First-principles data

1. rhodium in Fm-3m, Cu impurity on the (111) surface, unreconstructed (332) vicinal face, close-packed B ledges with triangular microfacets, 12.3 Å terraces, Cu(ad) in an hcp hollow on the terrace, one per 8.0 Å of ledge: PBEsol height above the unrelaxed terrace 1.84 Å, shortest Cu-Rh distance 2.47 Å
2. ruthenium in P6_3/mmc, atomic B_ads on the (0001) face, unreconstructed, with the B step (close-packed, with a triangular microfacet), on the vicinal (01-19) surface with terraces 10.5 Å wide on average, between A and B steps in turn, one B per 8.1 Å of step, with B in the terrace's middle, in an hcp hollow, bonded to 3 Ru of the terrace: PBEsol height above the unrelaxed terrace 1.14 Å, shortest B-Ru distance 2.01 Å